Calculated properties

| Formula | Symmetry | Case | Functional | Remark | Substitution energy [eV] |
|---|---|---|---|---|---|
| intermetallic TiNb3Li4 | R-3m | Cu at the Li position (site 1 of 2), 1-in-16 doping, with -1% equibiaxial strain parallel to (111) | LDA | doubtful: it includes the strain energy of another functional's geometry | -1.01 |
| AlInGa4P4As2 | Cm | Si at the P position (next to 1 Al and 3 Ga), sublattice concentration 1/12 | MACE-MPA-0+D3(BJ) (machine-learned potential) | - | 1.28 |
| hafnium zirconium sulfide (HfZrS4) | P-3m1 | Sb at the S position (next to 3 Hf), sublattice concentration 1/16 | LDA | doubtful: it includes the strain energy of another functional's geometry | 3.33 |
| CdZnSeS | I2_12_12_1 | As at the S position, sublattice concentration 1/8 | PBE+D3(BJ) | doubtful: it includes the strain energy of another functional's geometry | 2.34 |
| InBP2 | P-4m2 | Ge substituting for B, 1 in 8 | PBE | - | -0.13 |
| NbAsP | C2/m | Se at the P position, sublattice concentration 1/12 | LDA | doubtful: it includes the strain energy of another functional's geometry | 0.07 |
| TaNb2AsP2 | Cm | Si at the P position (site 3 of 4), sublattice concentration 1/12 | MACE-MPA-0 (machine-learned potential) | - | 1.17 |
| IrO2 | P42/mnm | N substituting for O, 1 in 16 | PBE | - | 1.79 |
| dihafnium sulfide | P6_3/mmc | Br at the S position, sublattice concentration 1/8 | MS2 | doubtful: it includes the strain energy of another functional's geometry | 2.65 |
| Zr3CN | R3c | P at the N position, sublattice concentration 1/6 | r2SCAN | - | 1.77 |
| barium zirconium lead oxide (Ba2ZrPbO6) | Fm-3m | La at the Ba position, sublattice concentration 1/8 | PBE | doubtful: it includes the strain energy of another functional's geometry | -0.13 |
| 1T-PtSSe | - | P at the S position, sublattice concentration 1/9 | PBE+D3(BJ) | - | 0.24 |